Crystal & Space group & System & Theory & Remark & Result \\
\hline
zirconium nitride ZrN & Fm$\bar{3}$m & pure shear stress on the (110) plane in the [001] direction & GGA-PBEsol & the same calculation in r2SCAN missed its lab check; in r2SCAN an instability sets in before the peak & ideal shear strength (first peak of the true stress) 50.2 GPa \\
indium antimonide InSb & F$\bar{4}$3m & pure shear stress on the (111) plane in the [11$\bar{2}$] direction & HSE06 on r²SCAN geometries & the same calculation in r2SCAN missed its lab check & ideal shear strength (estimated at r2SCAN's peak strain) 3.18 GPa \\
Ru & Fm$\bar{3}$m & pure shear stress on the (111) plane in the [$\bar{1}$$\bar{1}$2] direction & r²SCAN & this method missed its lab check; in r2SCAN an instability sets in before the peak & ideal shear strength (first peak of the true stress) 32.7 GPa; ratio of the ideal strength to the shear modulus 0.213 \\
In & I4/mmm & bct structure, shear on the (011) plane in the [1$\bar{1}$1] direction, remaining stresses relaxed to zero & r²SCAN & this method missed its lab check; in r2SCAN the structure is unstable, or nearly so, even before it's strained; so low a stress is rough, and there may be a later peak; the functionals may not fail in the same way; earlier instabilities weren't tested & ideal shear strength (first peak of the true stress) 0.23 GPa; ratio of the ideal strength to the shear modulus 0.050 \\